Simulation summary

DFT-HSE06 predicts that Hf$_{2}$Ti$_{2}$N (Cmmm, orthorhombic) (remark: doubtful: it includes the strain energy of another functional's geometry) has a ΔH$_{mix}$ relative to Ti$_{4}$N (Cmmm) and Hf$_{4}$N (Cmmm) of 22.87 meV atom⁻¹.